Simulation summary

Task: estimate the r²SCAN result for AgMg3Ca2 [P6_3/mmc].
Answer: shear modulus 18.4 GPa, Young's modulus 47.1 GPa, Poisson ratio 0.28, density 2.78 g/cm³, hydrostatic bulk modulus 36.1 GPa and universal anisotropy index 0.00

Q: What does r²SCAN give for GaCuPdSc [F-43m]?
A: The shear modulus is 27.4 GPa, the Young's modulus is 76.7 GPa, the Poisson ratio is 0.40, the density is 7.73 g/cm³, the hydrostatic bulk modulus is 128 GPa and the universal anisotropy index is 0.87.

Task: estimate the r²SCAN result for ZnIrF6 [R-3].
Answer: shear modulus 24.1 GPa, Young's modulus 60.0 GPa, Poisson ratio 0.24, density 6.21 g/cm³, hydrostatic bulk modulus 35.7 GPa and universal anisotropy index 2.7

Task: estimate the r²SCAN result for AuSrO2 [C2/m].
Answer: shear modulus 34.8 GPa, Young's modulus 92.8 GPa, Poisson ratio 0.33, density 8.31 g/cm³, hydrostatic bulk modulus 91.5 GPa and universal anisotropy index 1.2

Task: estimate the r²SCAN result for Pt4ScCa2Ge3 [P-4m2].
Answer: shear modulus 21.3 GPa, Young's modulus 59.8 GPa, Poisson ratio 0.41, density 9.74 g/cm³, hydrostatic bulk modulus 96.0 GPa and universal anisotropy index 5.0

Task: estimate the r²SCAN result for ScTaPd6 [P4/mmm].
Answer: shear modulus 90.4 GPa, Young's modulus 234 GPa, Poisson ratio 0.30, density 11.6 g/cm³, hydrostatic bulk modulus 191 GPa and universal anisotropy index 0.28

Task: estimate the r²SCAN result for Ni4CaB4 [P4_2/n].
Answer: shear modulus 80.4 GPa, Young's modulus 211 GPa, Poisson ratio 0.31, density 5.65 g/cm³, hydrostatic bulk modulus 185 GPa and universal anisotropy index 0.29

Q: What does r2SCAN+rVV10 give for SnCdCs2Te4 [I-42m]?
A: The shear modulus is 10.8 GPa, the Young's modulus is 27.2 GPa, the Poisson ratio is 0.26, the density is 5.39 g/cm³, the hydrostatic bulk modulus is 18.7 GPa and the universal anisotropy index is 0.46.

Task: estimate the r2SCAN+rVV10 result for La4AsS3 [I4/mmm].
Answer: shear modulus 45.2 GPa, Young's modulus 115 GPa, Poisson ratio 0.27, density 5.74 g/cm³, hydrostatic bulk modulus 83.1 GPa and universal anisotropy index 1.8

Q: What does r2SCAN+rVV10 give for ScYLa2Se6 [P2_1/c]?
A: The shear modulus is 29.4 GPa, the Young's modulus is 76.5 GPa, the Poisson ratio is 0.30, the density is 5.48 g/cm³, the hydrostatic bulk modulus is 62.0 GPa and the universal anisotropy index is 0.51.

Task: estimate the r²SCAN result for Zr2CO [R-3m].
Answer: shear modulus 121 GPa, Young's modulus 304 GPa, Poisson ratio 0.26, density 6.90 g/cm³, hydrostatic bulk modulus 209 GPa and universal anisotropy index 0.16

Q: What does r²SCAN give for Pt7Ni5 [Pmm2]?
A: The shear modulus is 92.6 GPa, the Young's modulus is 244 GPa, the Poisson ratio is 0.32, the density is 16.8 g/cm³, the hydrostatic bulk modulus is 225 GPa and the universal anisotropy index is 0.47.